DFT results

Crystal & Symmetry & System & Method & Remark & net μ$_{spin}$ per cell [Bohr magnetons] & Maximum site-projected spin moment [Bohr magnetons] \\
\hline
Cu2As2ClF9 & P1 & far pair & LDA+U & not the ground state & 4 & 0.767 \\
monoclinic rhenium dioxide trifluoride & P2$_{1}$/c, #14 & molybdenum on the rhenium site, on 1 of 8 sublattice sites & LDA & - & 1 & 0.725 \\
trigonal Ba$_{5}$Nb$_{4}$O$_{15}$ & P$\bar{3}$m1, #164 & gallium on the niobium site (3-fold site), on 1 of 4 sublattice sites & LDA & - & 2 & 0.637 \\
cotunnite HfO2 & Pnma & Mg substituting for Hf, 1 in 8 & PBEsol & doubtful: the moment doesn't fit the electron count, so bands are partly filled on this k-mesh & 1.603 & 0.269 \\